DFT results

We ran r2SCAN+rVV10 on RbK2NpS4 (P2/m, monoclinic) and found that its minimum neptunium–sulfur bond distance d_min is 2.49 Å, its minimum potassium–sulfur bond distance d_min is 3.05 Å and its minimum rubidium–sulfur bond distance d_min is 3.17 Å.

When Sr2Au3In4Ga (P-4m2, tetragonal) is calculated with r2SCAN, the theoretical bandgap is 0.00 eV.

When GdTl3 (Pm-3m, cubic) is calculated with r2SCAN, the interband ε2 at 3 eV is 10 and the interband ε2 at 5 eV is 5.6.

When Rh2GeP (Pmc2_1, orthorhombic) is calculated with r2SCAN, the minimum rhodium–phosphorus bond distance d_min is 2.30 Å and the minimum rhodium–germanium bond distance d_min is 2.44 Å.

When Zr3Ir7Si4 (C2/m, monoclinic) is calculated with r2SCAN, the R(450 nm) is 50 %, the R(550 nm) is 50 %, the R(633 nm) is 50 % and the R(650 nm) is 51 %.

When C6H11Cl5OZr (P-1, triclinic) is calculated with r2SCAN+rVV10, the CBM effective mass is 8.50 mₑ.

When Rb4NpPu3O12 (Immm, orthorhombic) is calculated with r2SCAN shifted to the HSE06 gap, the refractive index along the a axis at 589 nm is 2.47, the refractive index at 589 nm for light polarized along b is 2.20 and the refractive index n in the crystallographic c direction at λ = 589 nm is 2.35.

We ran r2SCAN on ZrMoAl6 (P4/mmm) and found that its ⟨q_Bader⟩(Zr) is 0.74 e, its ⟨q_Bader⟩(Mo) is -1.93 e and its ⟨q_Bader⟩(Al) is 0.20 e.